DFT results

When Ca2AlNbO6 (C2/m) is calculated with SCAN, the mean electron mass is 1.18 electron masses.
We ran hybrid DFT (HSE06) on NaBrF2 (R-3m, No. 166) (under 5 GPa) and found that its mean electron mass is 0.73 electron masses.
We ran DFT (PBEsol) on Pb3CdSSe3 (Imm2, No. 44) (uniaxial [100] strain of -1%) and found that its mean electron mass is 0.17 electron masses.
When Pb5CdSn2Se8 (Cm, No. 8) is calculated with N12 (remark: doubtful), the mean electron mass is 0.18 electron masses.